Simulation summary

[ωB97M-V/SMD//B3LYP-D4] INT2 for Ge–O cleavage by H₃PO₄ in the GeO₂ cluster model Ge(OGeH₃)(OH)₂-OGeH₃ in aqueous solution, 3 further explicit waters, etchant at 1 mol/L, associative path; at this point: adduct: Ge-O Wiberg bond order (bond to the leaving group) = 0.44, intrinsic atomic orbital charge on the central Ge = 1.73 e, intrinsic atomic orbital charge on the leaving O = -0.77 e
[DFT-r2SCAN] molybdenum (Mo) (No. 229), Cu–Cu solute pair (both atoms on Mo lattice sites), 108-site supercell, 2.66 Å apart on lattice sites 2.73 Å apart, no shared host neighbours: change in the relaxation volume on pairing = -0.1 Å³, largest displacement of a host atom = 0.05 Å, Bader charge of Cu = -0.37 e, shortest Cu-Mo distance = 2.72 Å, displacement of Cu off the lattice site = 0.04 Å
[harmonic transition-state theory on r²SCAN+rVV10//rev-vdW-DF2] the reaction Ru(C6H6)(tmm)* → Ru(cyclo[CCHCHCHCHCH])(tmm)* + H* on Ru(0001) precovered with 7.5 CO per nm², 1.59 nm² cell, tmm: trimethylenemethane (remark: the same calculation in rev-vdW-DF2 missed its lab check on clean surfaces' barriers; any barrier to entering the layer is left out; may be too fast, as any rise to the separated fragments isn't counted): log10 of the reaction probability per collision from the gas (300 °C, if the layer doesn't block it) = 0.0
[r²SCAN on HSE06 geometries] gallium mononitride (GaN), nearest-neighbor Cd_Ga–In_Ga pair, charge +1, spin 1, about C1 symmetry, nucleus: N with 3 Ga at 1.93 to 1.95 Å and 1 Cd at 2.20 Å, 3.54 Å from the atom with the most spin: quadrupole coupling eQVzz/h of ¹⁴N = 0.96 MHz, net spin on the atom (in its Voronoi cell) = 0.256 electrons
[r²SCAN+rVV10] CaMgSi₂O₆ in the amorphous state, reaction Ca-O + H2 → Ca-H + H-O of one molecule with one Ca-O bond, at one 2.45 Å bond picked for a low product, with the attacked Ca bonded to 5 O, and the leaving O to 1 Si, 1 Mg and 1 Ca at angles of 98° and 137° to the bond (remark: barely checked against measurements; a learned potential made the glass; other bonds change too; probably about 0.2 eV too low, to judge by coupled cluster on molecules; the search is unsure in glasses with a metal): transition-state energy (relative to the free gas and the empty glass) = 1.14 eV
[LAK on r²SCAN geometries] amorphous In-Ga-Zn oxide (In:Ga:Zn = 3:2:1), O atom (bonded to 3 In and 1 Ga; 3.15 Å from the defect) at an O vacancy (charge +2; the missing O was bonded to 4 In; nearest metals In at 2.2 Å, In at 2.4 Å, In at 2.5 Å, In at 2.5 Å and In at 3.0 Å) (remark: such values missed their lab check; a learned potential made the glass): quadrupole coupling C_Q of ¹⁷O = -1.82 MHz
[r²SCAN on HSE06 geometries] monoclinic ZrO2 (P21/c), Cl on O's site next to N on O's site, charge -1, spin 1/2, on the O site with 4 Zr at a mean 2.21 Å and the O site with 3 Zr at a mean 2.09 Å, about C1 symmetry, nucleus: O with 4 Zr at 2.10 to 2.31 Å, 2.1 Å from the atom with the most spin (remark: in a test radical the isotropic part was over 25% off the all-electron value): isotropic ¹⁷O hyperfine coupling a = -2.87 MHz, axial ¹⁷O hyperfine coupling b (A∥ = a + 2b) = -6.25 MHz
[rev-vdW-DF2] solid Mo(C5H5)(allyl)(CO)2, molecular lattice, sp. gr. P21/c, primitive-cell Z = 8, hypothetical packing borrowed from the Cr congener, ordered version of a disordered structure (remark: this method missed its lab check on differences between like compounds): change in zero-point energy on sublimation = -3.4 kJ/mol
[LAK on r²SCAN geometries] amorphous 2:3:1 indium-gallium-zinc oxide, O atom (bonded to 1 In, 2 Ga and 1 Zn; 2.90 Å from the defect) at interstitial H (charge -1; as H on metal; nearest metals In at 1.8 Å, In at 2.1 Å, Ga at 2.7 Å, Ga at 2.8 Å and In at 3.2 Å) (remark: such values missed their lab check; a learned potential made the glass; the structure isn't a minimum in HSE06; usually not the lowest form at this charge; includes a lasting rearrangement of the glass; the sign means little, as η is near 1): quadrupole coupling C_Q of ¹⁷O = -2.52 MHz
[PBEsol ΔSCF on r²SCAN geometries] monoclinic gallium sesquioxide, nearest-neighbor Mg_Ga–N_O pair, charge 0, on the O site with 3 Ga at 1.84 to 1.94 Å and the Ga site with 6 O at 1.94 to 2.07 Å, atom: Ga with 3 O at 1.84 to 1.88 Å and 1 N at 1.93 Å, 1.9 Å from the defect (remark: such values missed their lab check, which had only other elements): core-level Ga 2p binding-energy shift (relative to the same site in the perfect crystal) = -0.02 eV, core-level Ga 2p binding-energy shift (relative to the mean over Ga's sites in the perfect crystal) = 0.05 eV
[DFT-r2SCAN] In₂O₃ in the amorphous state, In atom (with a share of the trapped electrons; neighbours O at 2.15, 2.20, 2.22, 2.32 and 2.48 Å; nearest metal In at 2.82 Å; 3.98 Å from the defect) at interstitial H (charge -1; as a hydroxyl; nearest metals In at 2.5 Å, In at 2.6 Å, In at 2.7 Å, In at 2.8 Å and In at 2.9 Å) (remark: a learned potential made the glass; it may ionize in a larger cell; metals trap two of the electrons, and in HSE06 such forms are almost never as stable as charge +1; includes a lasting rearrangement of the glass): gain of s electrons in the atom's sphere (relative to the same atom without the defect) = 0.08
[DFT-r2SCAN] a-In-Zn-O (cation ratio In:Zn = 1:2), O atom (bonded to 4 Zn; 3.79 Å from the defect) at interstitial H (charge -1; as a hydroxyl; nearest metals Zn at 2.5 Å, Zn at 2.6 Å, Zn at 2.6 Å, In at 2.7 Å and In at 2.7 Å) (remark: such values missed their lab check; a learned potential made the glass; it may ionize in a larger cell; metals trap two of the electrons, and in HSE06 such forms are almost never as stable as charge +1; includes a lasting rearrangement of the glass; the sign means little, as η is near 1): quadrupole coupling C_Q of ¹⁷O = -2.60 MHz, field-gradient asymmetry η = 1